First-principles data

Within rev-vdW-DF2, Pt(PF3)4_ads on platinum (111) is found to have a ΔZPE of adsorption of 0.01 eV, a net QTAIM charge on the adsorbate of -0.06 e, a change in work function due to adsorption of one adsorbate per 1.69 nm² of -0.17 eV and a highest adsorbate normal-mode frequency (harmonic approximation) of 889 1/cm.

Zr(N(CH3)2)3Cp adsorbed on Al-terminated D023-ZrAl3(110) was studied in rev-vdW-DF2, where its ΔZPE of adsorption equals 0.09 eV, its net QTAIM charge on the adsorbate equals -0.47 e, its change in work function due to adsorption of one adsorbate per 2.45 nm² equals -0.92 eV and its highest adsorbate normal-mode frequency (harmonic approximation) equals 3160 1/cm.

Al(N(CH3)2)2(dmap) adsorbed on Al/Cu-terminated η2-CuAl(001) (axes b < c < a) (dmap: 1-dimethylamino-2-propoxide) was studied in rev-vdW-DF2, where its ΔZPE of adsorption equals 0.09 eV, its net QTAIM charge on the adsorbate equals -0.71 e, its change in work function due to adsorption of one adsorbate per 1.48 nm² equals -1.55 eV and its highest adsorbate normal-mode frequency (harmonic approximation) equals 3029 1/cm.

Ni(dmap)2 adsorbed on Ni/Si-terminated NiSi(010) (axes b < a < c) (dmap: 1-dimethylamino-2-propoxide) was studied in rev-vdW-DF2 (remark: some starts fell apart, so it may be short-lived), where its ΔZPE of adsorption equals -0.04 eV, its net QTAIM charge on the adsorbate equals -1.06 e, its change in work function due to adsorption of one adsorbate per 1.73 nm² equals -1.43 eV and its highest adsorbate normal-mode frequency (harmonic approximation) equals 3092 1/cm.